Relaxed structures from a DFT study of P on As's site at the perfect screw dislocation in GaAs (F-43m)

They can include metastable forms and reference structures, such as a clean host or a free molecule. Learned potentials proposed many of the starting structures, and made any amorphous part.

The defect in the dipole's cell (As287Ga288P), relaxed in r2SCAN:
576
Lattice="21.2493 -19.6576 2.0034 20.655 19.6576 -2.0062 0 0 16.0337" pbc="T T T"
Ga 30.108 10.233 -0.972
As 27.777 9.467 -0.755
Ga 13.839 6.888 -0.675
As 13.842 9.342 -0.744
As 25.466 6.182 -0.562
Ga 16.156 10.178 -0.595
Ga 23.124 10.262 -0.567
As 16.154 12.633 -0.559
Ga 25.43 13.56 -0.592
As 18.511 6.124 -0.503
Ga 20.821 6.965 -0.486
As 20.81 9.421 -0.528
As 23.114 12.719 -0.506
Ga 18.462 13.476 -0.472
Ga 18.541 3.671 -0.36
As 18.439 15.93 -0.325
Ga 20.739 16.786 -0.295
Ga 40.731 0.405 0.025
As 20.662 19.236 -0.031
Ga 5.788 0.485 0.111
Ga 29.992 0.553 0.301
As 25.694 -3.665 0.386
Ga 14.123 -2.955 0.381
As 5.687 2.924 0.384
Ga 35.982 3.609 0.429
Ga 28.008 -2.815 0.471
As 33.674 2.734 0.602
Ga 8.003 3.696 0.62
As 11.854 -3.883 0.692
As 8.008 6.162 0.733
As 30.401 -6.947 0.839
Ga 11.812 -6.298 0.772
Ga 31.287 6.955 0.905
As 10.333 9.4 0.984
As 31.293 9.413 0.982
As 9.46 -6.969 1.119
Ga 10.328 6.939 1.063
Ga 32.709 -6.148 1.201
As 28.941 6.254 1.217
Ga 12.664 10.173 1.211
As 32.696 -3.662 1.295
As 12.727 2.784 1.331
Ga 28.95 3.832 1.294
Ga 26.616 10.281 1.293
As 15.018 6.09 1.375
Ga 24.303 6.999 1.45
As 17.324 9.378 1.427
As 24.296 9.455 1.422
As 26.616 12.743 1.364
Ga 14.98 13.449 1.43
Ga 7.04 -2.767 1.527
Ga 15.031 3.632 1.521
As 21.991 6.156 1.526
Ga 17.332 6.922 1.477
Ga 19.637 10.218 1.477
As 19.625 12.673 1.527
Ga 21.934 13.516 1.523
As 4.739 -3.638 1.585
Ga 35.03 -2.926 1.585
As 26.662 2.907 1.579
As 10.712 -0.568 1.659
As 19.711 2.85 1.682
Ga 22.013 3.7 1.667
As 21.899 15.969 1.681
As 34.888 -0.482 1.904
Ga 12.946 0.368 1.918
Ga 26.605 0.438 1.898
As 17.504 -0.455 2.023
As 24.339 -0.398 1.982
Ga 2.282 0.446 2.002
Ga 19.796 0.403 1.97
Ga 37.215 0.375 2.005
As 6.956 -0.332 2.095
As 20.007 -16.802 2.292
Ga 22.306 -15.939 2.301
As 22.195 -3.693 2.287
Ga 17.571 -2.907 2.274
Ga 24.496 -2.838 2.324
As 22.278 -13.482 2.435
Ga 19.964 -9.465 2.439
As 19.927 -7.003 2.432
Ga 22.23 -6.145 2.443
As 15.27 -3.753 2.403
As 37.168 2.816 2.386
Ga 4.533 3.733 2.406
Ga 17.626 -12.742 2.489
Ga 24.593 -12.659 2.518
As 17.637 -10.286 2.532
As 24.574 -10.203 2.536
Ga 15.281 -6.207 2.537
As 15.311 -13.584 2.59
As 26.906 -6.906 2.605
As 29.265 -3.629 2.611
Ga 10.612 -2.914 2.612
Ga 26.892 -9.36 2.672
As 9.175 3.013 2.722
Ga 32.477 3.637 2.741
Ga 12.968 -9.477 2.759
As 12.97 -7.027 2.773
Ga 29.238 -6.099 2.784
As 32.478 6.103 2.835
Ga 30.027 0.606 2.904
Ga 30.113 10.249 3.039
Ga 9.075 0.608 3.065
As 11.522 6.108 3.137
As 33.918 -7.033 3.2
Ga 8.289 -6.099 3.188
Ga 11.524 3.64 3.23
As 30.128 3.01 3.251
Ga 13.841 6.917 3.337
Ga 27.781 7.011 3.276
As 13.83 9.378 3.268
As 27.784 9.467 3.27
As 8.315 -3.628 3.361
Ga 31.563 -2.914 3.36
As 25.467 6.189 3.448
Ga 16.151 10.189 3.413
Ga 23.122 10.254 3.442
As 16.143 12.646 3.449
Ga 25.426 13.551 3.408
As 18.504 6.112 3.505
Ga 20.816 6.957 3.52
As 20.808 9.413 3.479
As 23.113 12.71 3.5
Ga 18.455 13.484 3.539
As 36.22 -3.754 3.569
Ga 3.543 -2.829 3.648
As 16.219 2.809 3.585
Ga 25.488 3.734 3.566
Ga 38.521 -2.905 3.697
As 23.185 2.888 3.689
Ga 18.529 3.656 3.65
As 18.425 15.94 3.688
Ga 20.726 16.792 3.719
As 38.454 -0.453 3.947
As 27.909 -0.334 3.878
As 3.385 -0.389 3.989
As 20.96 -0.425 3.998
Ga 16.265 0.37 3.967
Ga 23.237 0.439 3.968
Ga 40.747 0.404 4.001
As 20.635 19.241 3.994
As 13.937 -0.483 4.069
Ga 5.653 0.442 4.075
Ga 33.898 0.369 4.056
As 23.477 -16.761 4.282
Ga 18.825 -15.997 4.328
As 18.74 -3.736 4.289
Ga 21.037 -2.874 4.262
As 31.664 -0.568 4.313
Ga 18.766 -6.192 4.434
As 25.69 -3.639 4.391
Ga 14.079 -2.928 4.388
Ga 27.991 -2.769 4.446
As 5.708 2.909 4.394
As 18.801 -13.541 4.472
As 25.76 -13.471 4.527
Ga 21.114 -12.695 4.457
As 21.104 -10.24 4.481
Ga 23.418 -9.402 4.533
As 16.455 -7.024 4.526
As 23.409 -6.943 4.473
Ga 35.984 3.633 4.455
Ga 14.147 -12.762 4.64
Ga 16.47 -9.477 4.557
Ga 25.723 -6.099 4.564
As 33.68 2.784 4.643
Ga 28.073 -12.653 4.698
As 14.155 -10.31 4.708
As 28.067 -10.2 4.701
As 11.745 -3.662 4.678
Ga 7.996 3.834 4.68
Ga 11.76 -6.147 4.773
As 7.986 6.256 4.756
Ga 30.395 -9.423 4.934
As 30.409 -6.969 4.852
Ga 31.283 6.939 4.905
As 10.335 9.413 4.993
As 31.292 9.4 4.983
As 9.452 -6.945 5.136
Ga 10.332 6.955 5.07
Ga 32.761 -6.299 5.199
As 28.962 6.163 5.238
As 32.804 -3.884 5.279
Ga 12.662 10.183 5.253
Ga 26.605 10.29 5.299
As 12.72 2.734 5.369
Ga 28.956 3.696 5.352
As 15.012 6.072 5.38
As 17.322 9.375 5.431
As 24.292 9.45 5.431
As 26.6 12.742 5.375
Ga 7.06 -2.809 5.501
Ga 15.029 3.607 5.537
As 21.986 6.157 5.534
Ga 17.327 6.915 5.484
Ga 24.297 6.993 5.46
Ga 19.637 10.217 5.483
As 19.629 12.674 5.53
Ga 14.98 13.446 5.453
Ga 21.941 13.52 5.528
As 4.745 -3.652 5.584
Ga 35.073 -2.956 5.591
As 26.641 2.924 5.588
Ga 9.04 0.556 5.675
As 19.71 2.85 5.686
Ga 22.013 3.703 5.67
As 21.911 15.976 5.682
As 35.138 -0.506 5.933
Ga 19.78 0.4 5.946
Ga 26.742 0.484 5.861
As 17.499 -0.466 5.97
As 6.831 -0.388 6.025
As 24.438 -0.38 5.987
Ga 2.275 0.441 6.05
Ga 37.38 0.376 6.018
Ga 12.851 0.328 6.132
As 20.007 -16.807 6.295
Ga 22.308 -15.957 6.309
As 22.21 -3.682 6.303
Ga 17.564 -2.915 6.266
Ga 24.512 -2.822 6.341
As 15.263 -3.763 6.383
As 37.195 2.811 6.388
Ga 4.53 3.731 6.389
As 22.285 -13.502 6.45
Ga 17.631 -12.734 6.502
Ga 24.596 -12.662 6.526
Ga 19.938 -9.438 6.495
As 19.929 -6.983 6.454
Ga 15.279 -6.217 6.532
Ga 22.241 -6.138 6.456
As 15.317 -13.567 6.611
As 17.626 -10.278 6.555
As 24.587 -10.208 6.554
As 26.898 -6.928 6.607
As 29.222 -3.653 6.588
Ga 12.967 -9.483 6.73
Ga 26.905 -9.386 6.681
As 12.961 -7.029 6.719
As 9.169 2.87 6.654
Ga 29.218 -6.11 6.781
Ga 10.61 -3.015 6.826
Ga 32.434 3.643 6.784
As 31.648 -0.592 6.906
As 32.461 6.107 6.85
Ga 30.111 10.233 7.045
As 10.696 -0.59 7.084
As 11.507 6.102 7.139
Ga 8.268 -6.107 7.209
Ga 31.561 -3.017 7.164
Ga 11.479 3.639 7.205
As 33.912 -7.022 7.27
As 30.124 2.872 7.336
Ga 13.839 6.888 7.342
Ga 27.773 7.02 7.25
As 13.84 9.342 7.273
As 27.779 9.467 7.262
As 8.272 -3.65 7.402
Ga 16.154 10.178 7.422
Ga 25.43 13.56 7.424
As 18.511 6.123 7.513
As 25.466 6.182 7.454
Ga 20.821 6.965 7.531
As 20.81 9.421 7.489
Ga 23.124 10.262 7.45
As 16.153 12.633 7.458
As 23.114 12.719 7.511
Ga 18.462 13.476 7.545
As 36.214 -3.759 7.606
As 16.243 2.813 7.601
Ga 25.482 3.727 7.602
Ga 38.513 -2.907 7.721
Ga 3.56 -2.823 7.65
As 23.176 2.889 7.695
Ga 18.541 3.67 7.657
As 18.439 15.93 7.693
Ga 20.739 16.786 7.722
Ga 33.802 0.328 7.857
Ga 23.228 0.438 7.941
As 38.45 -0.46 8.019
As 3.484 -0.378 8.005
As 20.933 -0.42 7.991
As 27.785 -0.388 7.964
Ga 16.43 0.376 7.97
Ga 40.731 0.403 8.042
As 20.662 19.235 7.987
As 14.188 -0.506 8.056
Ga 5.788 0.484 8.129
As 23.472 -16.766 8.299
Ga 18.838 -15.989 8.337
As 18.724 -3.723 8.298
Ga 21.024 -2.869 8.266
Ga 29.993 0.556 8.315
Ga 18.753 -6.178 8.447
As 25.699 -3.656 8.404
Ga 14.124 -2.957 8.398
As 5.686 2.924 8.402
Ga 35.98 3.608 8.447
As 18.809 -13.537 8.481
As 25.763 -13.471 8.539
Ga 21.118 -12.695 8.463
As 21.107 -10.24 8.506
Ga 23.419 -9.402 8.544
As 16.442 -7.016 8.537
As 23.411 -6.947 8.484
Ga 28.013 -2.809 8.488
Ga 16.45 -9.472 8.574
Ga 25.725 -6.11 8.572
As 33.673 2.733 8.619
Ga 8.002 3.697 8.637
Ga 14.132 -12.747 8.653
Ga 28.07 -12.631 8.743
As 14.128 -10.284 8.721
As 28.074 -10.182 8.732
As 11.855 -3.883 8.709
Ga 11.813 -6.299 8.789
As 8.007 6.163 8.751
Ga 30.407 -9.411 8.948
As 30.402 -6.947 8.856
Ga 31.288 6.956 8.922
As 10.331 9.401 9.003
As 31.296 9.414 9
As 9.461 -6.969 9.136
Ga 10.328 6.939 9.081
Ga 32.71 -6.147 9.218
As 28.941 6.255 9.234
Ga 12.663 10.173 9.229
As 32.696 -3.662 9.312
As 12.727 2.784 9.347
Ga 28.951 3.833 9.311
Ga 26.617 10.281 9.309
As 15.017 6.09 9.392
As 17.324 9.378 9.444
As 24.297 9.455 9.438
As 26.616 12.742 9.38
Ga 14.98 13.45 9.448
Ga 7.04 -2.767 9.544
Ga 15.031 3.632 9.537
As 21.991 6.156 9.543
Ga 17.332 6.922 9.494
Ga 24.303 6.999 9.466
Ga 19.636 10.218 9.494
As 19.625 12.673 9.544
Ga 21.934 13.516 9.54
As 4.739 -3.638 9.602
Ga 35.03 -2.926 9.601
As 26.662 2.908 9.596
As 10.713 -0.569 9.675
As 19.711 2.85 9.698
Ga 22.013 3.7 9.684
As 21.899 15.968 9.698
As 34.888 -0.481 9.921
Ga 12.947 0.368 9.934
Ga 26.606 0.439 9.915
As 17.505 -0.457 10.041
As 24.339 -0.396 9.999
Ga 2.282 0.445 10.023
Ga 19.796 0.403 9.987
Ga 37.215 0.375 10.022
As 6.957 -0.332 10.112
As 20.007 -16.805 10.309
Ga 22.309 -15.95 10.325
As 22.196 -3.692 10.304
Ga 17.573 -2.909 10.293
Ga 24.497 -2.836 10.341
As 15.271 -3.754 10.42
As 37.169 2.816 10.403
Ga 4.532 3.732 10.424
As 22.283 -13.497 10.461
Ga 17.626 -12.745 10.509
Ga 24.595 -12.661 10.534
Ga 19.934 -9.445 10.517
As 19.923 -6.99 10.46
Ga 22.233 -6.145 10.463
As 15.31 -13.585 10.607
As 17.621 -10.287 10.56
As 24.591 -10.203 10.564
As 26.909 -6.904 10.623
Ga 15.282 -6.207 10.556
As 29.266 -3.627 10.628
Ga 10.613 -2.915 10.629
Ga 26.904 -9.36 10.697
As 9.175 3.013 10.738
Ga 12.973 -9.477 10.778
As 12.972 -7.027 10.79
Ga 29.24 -6.097 10.802
Ga 32.477 3.637 10.759
Ga 30.027 0.606 10.924
As 32.478 6.103 10.852
Ga 9.075 0.608 11.082
Ga 30.113 10.249 11.056
As 33.918 -7.033 11.217
Ga 8.29 -6.1 11.205
Ga 11.525 3.64 11.247
As 11.522 6.108 11.153
As 30.128 3.01 11.269
Ga 27.781 7.011 11.293
As 13.83 9.378 11.285
As 27.784 9.467 11.287
As 8.315 -3.629 11.378
Ga 31.564 -2.913 11.378
Ga 13.841 6.917 11.353
Ga 16.151 10.19 11.43
Ga 25.426 13.55 11.425
As 18.504 6.112 11.521
As 25.467 6.189 11.465
Ga 20.816 6.957 11.537
As 20.808 9.413 11.496
Ga 23.122 10.254 11.459
As 16.143 12.646 11.466
As 23.113 12.71 11.517
As 36.22 -3.753 11.586
As 16.219 2.809 11.602
Ga 25.488 3.734 11.583
Ga 18.455 13.485 11.555
Ga 38.521 -2.904 11.714
Ga 3.543 -2.831 11.665
As 23.185 2.888 11.706
Ga 18.529 3.656 11.667
As 18.425 15.94 11.705
Ga 20.726 16.793 11.736
As 27.909 -0.334 11.895
As 38.455 -0.452 11.964
As 3.386 -0.392 12.008
As 20.96 -0.425 12.015
Ga 16.265 0.37 11.983
Ga 23.237 0.439 11.986
Ga 40.748 0.406 12.018
As 20.635 19.242 12.011
As 13.937 -0.484 12.085
Ga 5.653 0.441 12.093
Ga 33.898 0.37 12.073
As 23.477 -16.763 12.309
Ga 18.825 -15.996 12.345
As 18.74 -3.736 12.313
Ga 21.037 -2.874 12.28
As 31.665 -0.568 12.332
As 25.69 -3.64 12.408
Ga 14.079 -2.928 12.405
As 5.709 2.909 12.412
As 18.801 -13.541 12.492
As 25.759 -13.472 12.545
Ga 21.114 -12.695 12.475
As 21.104 -10.24 12.531
As 16.455 -7.023 12.547
As 23.409 -6.943 12.493
Ga 18.767 -6.192 12.464
Ga 27.992 -2.769 12.463
Ga 35.985 3.634 12.472
Ga 16.47 -9.476 12.587
Ga 23.417 -9.401 12.552
Ga 25.723 -6.099 12.581
Ga 14.147 -12.762 12.658
Ga 28.073 -12.653 12.717
As 14.155 -10.31 12.732
As 28.066 -10.201 12.728
As 11.745 -3.663 12.695
As 33.68 2.785 12.66
Ga 7.997 3.833 12.697
Ga 11.76 -6.147 12.79
As 7.986 6.255 12.774
As 30.409 -6.969 12.87
Ga 31.282 6.939 12.923
Ga 30.395 -9.423 12.955
As 10.336 9.412 13.011
As 31.29 9.4 13.001
Ga 10.333 6.954 13.087
As 9.452 -6.945 13.153
Ga 32.762 -6.298 13.217
As 32.805 -3.883 13.297
As 28.962 6.162 13.255
Ga 12.663 10.183 13.271
Ga 26.604 10.29 13.316
As 12.721 2.734 13.386
Ga 28.956 3.696 13.37
As 15.012 6.072 13.396
As 17.323 9.375 13.447
As 24.292 9.45 13.448
As 26.6 12.742 13.392
Ga 7.061 -2.809 13.518
Ga 17.328 6.916 13.501
Ga 24.297 6.993 13.477
Ga 19.637 10.217 13.499
As 19.629 12.674 13.547
Ga 14.98 13.446 13.47
Ga 21.941 13.52 13.544
As 4.746 -3.654 13.601
Ga 35.074 -2.954 13.608
As 26.641 2.923 13.605
Ga 15.029 3.607 13.553
As 21.986 6.157 13.55
Ga 9.041 0.556 13.692
As 19.71 2.85 13.703
Ga 22.013 3.704 13.687
As 21.911 15.976 13.698
Ga 26.741 0.483 13.878
As 17.499 -0.463 13.987
As 35.141 -0.503 13.95
As 6.832 -0.388 14.042
As 24.437 -0.381 14.004
Ga 19.779 0.401 13.963
Ga 37.383 0.382 14.035
Ga 12.852 0.328 14.149
Ga 2.275 0.442 14.066
As 20.007 -16.804 14.312
Ga 22.305 -15.947 14.333
As 22.209 -3.684 14.32
Ga 17.562 -2.911 14.285
As 15.262 -3.762 14.4
Ga 24.511 -2.824 14.358
As 37.202 2.819 14.404
Ga 4.53 3.732 14.405
As 22.279 -13.487 14.477
Ga 17.63 -12.732 14.522
Ga 24.594 -12.661 14.542
As 19.934 -6.999 14.482
Ga 22.237 -6.139 14.476
As 15.317 -13.567 14.628
As 17.64 -10.277 14.582
As 24.57 -10.208 14.58
Ga 19.969 -9.461 14.574
As 26.896 -6.93 14.624
Ga 15.278 -6.216 14.551
As 29.221 -3.654 14.605
Ga 12.963 -9.483 14.749
Ga 26.893 -9.386 14.704
As 12.96 -7.028 14.737
As 9.17 2.869 14.671
Ga 29.216 -6.112 14.799
Ga 10.61 -3.015 14.842
Ga 32.433 3.642 14.801
As 31.648 -0.592 14.924
As 32.46 6.107 14.867
As 10.697 -0.59 15.1
Ga 8.268 -6.107 15.226
Ga 31.56 -3.018 15.181
Ga 11.48 3.639 15.222
As 11.507 6.101 15.156
As 33.912 -7.022 15.287
Ga 27.772 7.02 15.267
As 8.272 -3.65 15.419
As 30.123 2.87 15.353
As 36.214 -3.758 15.623
As 16.242 2.815 15.618
Ga 25.482 3.727 15.619
Ga 38.513 -2.906 15.738
Ga 3.56 -2.823 15.666
As 23.176 2.888 15.712
Ga 33.803 0.328 15.873
As 38.45 -0.458 16.036
As 3.484 -0.379 16.02
As 20.933 -0.42 16.007
As 27.783 -0.392 15.981
Ga 16.429 0.379 15.987
Ga 23.228 0.438 15.958
As 14.187 -0.505 16.073
As 23.473 -16.763 16.316
As 18.723 -3.722 16.314
Ga 21.024 -2.869 16.283
Ga 18.846 -15.976 16.354
As 18.82 -13.52 16.498
Ga 21.118 -12.629 16.482
P 21.106 -10.242 16.523
As 23.399 -6.965 16.501
Ga 18.755 -6.178 16.464
As 25.761 -13.47 16.556
Ga 16.449 -9.474 16.591
Ga 23.355 -9.426 16.558
As 16.442 -7.016 16.554
Ga 25.715 -6.122 16.588
Ga 14.131 -12.747 16.671
As 14.127 -10.284 16.738
As 28.072 -10.183 16.748
Ga 28.069 -12.632 16.76
Ga 30.406 -9.412 16.965
